crystal & space group & case & method & remark & d(Ta–Ta) of the most stretched bond at a compressive strain of 10% [Å] & d(Ta–Ta) of the most stretched bond at a compressive strain of 12% [Å] & d(Ta–Ta) of the most stretched bond at a compressive strain of 14% [Å] & d(Ta–Ta) of the most stretched bond at a compressive strain of 16% [Å] & d(Ta–Ta) of the most stretched bond at a compressive strain of 18% [Å] & d(Ta–Ta) of the most stretched bond at a compressive strain of 20% [Å] \\
\hline
Ta & Im3̄m & compression ∥ [111], all other σ_ij = 0 & DFT (r2SCAN) & past the first instability in r2SCAN & 2.937 & 2.952 & 2.965 & 2.977 & 2.992 & 3.002 \\